According to r²SCAN+rVV10, the reaction Si-C + H2 → Si-H + H-C of one molecule with one Si-C bond in amorphous hydrogenated silicon carbonitride (a-SiCN:H) containing 39 at.% hydrogen (Si36N22C28H54 model) (at one 1.89 Å bond picked as typical, with the attacked Si bonded to 1 N and 3 C, and the leaving C to 4 Si at angles of 89°, 104° and 132° to the bond, with the molecule beside it, before it reacts) (remark: the glass is a bond-switching model) has a Bader effective charge of the Si being attacked of 2.77 e, a net atomic charge of the leaving C from Bader analysis of -2.76 e, a Bader charge on the attacking H atom of the molecule of 0.02 e and an AIM charge on the hydrogen atom being transferred of -0.03 e.
According to HSE06 (relaxed in HSE06), F at an interstitial site in amorphous Ga-Zn oxide (Ga:Zn = 1:2 at. ratio) (site occupied as fluoride at defect charge -1, Zn cations 2.04, 2.07 and 2.23 Å from F, electron chemical potential at the CBM, ½F2 reference state) (remark: a learned potential made the glass; not checked against measurements; one site in one model) has a formation energy of the defect in the -1 charge state of -3.58 eV.
At the r²SCAN+rVV10 level, the etch step (*O)3Ti(OH) + HCl(g) → (*O)3TiCl + H2O(g) (HCl replacing OH; Ti in place of the reacting Si atom) on α-cristobalite SiO2(101) slab terminated by 4.9 single Si–OH groups per nm² of surface (computational cell spanning 1.63 nm² in the surface plane) (remark: the saddle covers only a later part of the step) shows a Ti-Cl distance at the transition state (a bond that the reaction forms) of 2.26 Å, a O-H distance at the transition state (a bond that the reaction forms) of 0.97 Å, a chlorine–hydrogen separation in the transition state for the bond that breaks of 2.22 Å and a titanium–oxygen separation in the transition state for the bond that breaks of 3.18 Å.
According to RPBE, B solute at the Σ13 (31-40)/[0001] symmetrical tilt grain boundary of hcp Ru (Γ = 1/0.83 atoms/nm²) (remark: the same calculation in r2SCAN missed its lab check) has a minimum segregation energy over all sites, relative to an interstitial site in bulk Ru (negative if bound) of -1.64 eV.